At the HSE06 level, RePtFe2 (space group C2/m, monoclinic) (remark: not the ground state) shows a density of states within about 0.4 eV of the Fermi level of 0.551 states/eV per atom, a spin polarisation near the Fermi level of 3.06 % and a largest spin moment on one atom of 3.133 μB. At the B1WC level, a neutral Va_S center in Sb2OSSe (space group C2/m, monoclinic) (cell size N_atoms = 30) shows a theoretical widest gap near the Fermi level of 1.396 eV and a theoretical gap between filled and empty levels of 1.396 eV. According to r²SCAN, an In_Sr center (9-fold site) in Ruddlesden–Popper Sr4Ti3O10 (doped with 12.5% indium) (remark: doubtful: the result may have an error that comes from the set-up or the analysis) has a mean distance from the doped site to its 9 nearest neighbours of 2.585 Å. At the r²SCAN level, a neutral Mn interstitial in stannite-type CuMn2InSe4 (space group I-42m) (32-atom cell, from the pure elements) shows a formation energy of 1.29 eV. At the MS-B86bl level, Nb substituting for Hf in Hf2Ge (space group I4/mcm) (1 in 16) (remark: doubtful: it includes the strain energy of another functional's geometry) shows a substitution energy of 0.28 eV. According to r²SCAN, a Na_Zr center (13-fold site) in Zr6CoSn2 (space group P-62m, hexagonal) (1 out of 18) has a lattice constant a of 7.992 Å, a lattice constant c of 3.499 Å, a mean distance from the doped site to its 13 nearest neighbours of 3.266 Å and a change in volume per atom of 0.627 %. According to PBEsol, the (110) surface plane of zinc orthostannate (Zn2SnO4) (space group Cmmm, orthorhombic) (14.4 Å slab) has an ionization potential of 6.47 eV. Measurements on Zn2SnO4 (Fd-3m) find an ionisation energy of 7.94 eV. According to mTASK, a neutral Te_Bi center in a sheet of SiBiTe3 (cell size N_atoms = 30) has a work function of 3.88 eV. According to PET-OMat-S (machine-learned potential), IrRhCoAl3 (space group P4mm, tetragonal) has a shear modulus (Hill average) of 108.1 GPa, a Young's modulus (Hill average) of 273.7 GPa, an elastic constant C11 of 317.5 GPa, an elastic constant C12 of 135.8 GPa, an elastic constant C13 of 133.1 GPa and an elastic constant C33 of 320.4 GPa. According to BLYP, Sr8Ca(001) surface (space group I4/mmm, tetragonal) (8.8 Å slab) has a density of states within about 0.2 eV of the Fermi level of 1.354 states/eV per atom. According to r²SCAN, a neutral Va_O center (next to 3 Ti and 1 V) in Ti2VO5 (space group C2/c, monoclinic) (vs. pure elements, 32 atoms/cell) has a formation energy of 5.78 eV. According to PBEsol, a (100) slab of Ba6CaMg (thickness ≈ 10 Å, indexed as {110} in the underlying tetragonal cell) has a work function of 2.47 eV.